Task: estimate the PBEsol result for an adsorbed Sb4 cluster on the basal plane of monolayer 1T-PtSe2 (lowest form found, unreacted with the surface) (remark: the same calculation in r2SCAN+rVV10 missed its lab check).
Answer: average energy per atom needed to remove all atoms of the cluster from the surface to vacuum as free atoms 2.71 eV and energy to split into supported clusters of 2 and 2 atoms 2.65 eV

Q: What does r²SCAN+rVV10 give for an adsorbed cobalt cluster of 3 atoms on clean monoclinic WO3(001) (lowest form found, unreacted with the surface) (remark: this method missed its lab check; may include a change of the surface itself)?
A: The average energy per atom needed to remove all atoms of the cluster from the surface to vacuum as free atoms is 3.68 eV.

Q: What does rev-vdW-DF2 give for an adsorbed Bi5 cluster on the basal plane of monolayer 1T-SnS2 (lowest form found, unreacted with the surface) (remark: the same calculation in r2SCAN+rVV10 missed its lab check)?
A: The average energy per atom needed to remove all atoms of the cluster from the surface to vacuum as free atoms is 2.46 eV and the energy to split into supported clusters of 3 and 2 atoms is 1.76 eV.

Q: What does HSE06+D3(BJ)//r²SCAN+rVV10 give for an adsorbed Ag6 cluster on an α-cristobalite SiO2(101) slab with areal densities of 2.4 nm⁻² for OSi(CH3)3 and 2.4 nm⁻² for OH (lowest form found, unreacted with the surface) (remark: the same calculation in r2SCAN+rVV10 missed its lab check; may include a change of the surface itself; an atom lies within the surface)?
A: The average energy per atom needed to remove all atoms of the cluster from the surface to vacuum as free atoms is 1.62 eV and the energy to split into supported clusters of 4 and 2 atoms is 1.44 eV.

Q: What does PBEsol give for a 4-atom Nb cluster on monolayer MoTe2 (lowest form found, unreacted with the surface) (remark: the same calculation in r2SCAN+rVV10 missed its lab check; the program warned about an electronic state)?
A: The average energy per atom needed to remove all atoms of the cluster from the surface to vacuum as free atoms is 4.87 eV.